Simulation summary

In8N7As in Pm; HSE12s; DOS within ~0.4 eV of EF 0.043 states/eV per atom
(110) InPt2Sc surface in P4/mmm, 21.9 Å thin film; PBEsol; E_vac − EF 4.3 eV
Sc3Ru2NiSn3 in P-62m, (10-10) surface, 19.2 Å film; PBEsol; DOS within ~0.2 eV of EF 0.772 states/eV per atom
ordered GaSe0.5S0.5 in R3m; r2SCAN+D3(BJ); a-axis lattice constant 3.667 Å; lattice parameter c 23.64 Å
(10-10) IrHfGe surface in P6_3mc, 11.0 Å thin film; HSE06 (remark: doubtful: it includes the strain energy of another functional's geometry); surface energy σ 2.0 J m-2
In2ZnZr3 in P4/mmm; PBEsol; elastic constant C33 151.4 GPa; elastic constant C44 80.49 GPa; Voigt-Reuss-Hill Poisson ratio ν_VRH 0.293; aggregate compressional wave velocity VP 4.721 km/s; transverse sound velocity vt of the polycrystalline aggregate 2.553 km/s; Debye temperature from elastic constants 312.3 K
AlGaSc in P-6m2, hafnium dopant on a scandium site, 1 out of 12; LDA; DOS within ~0.4 eV of EF 0.371 states/eV per atom
YRhPt in C2/m, Ag substituting for Rh, 1 in 12; PBEsol; DOS within ~0.4 eV of EF 0.743 states/eV per atom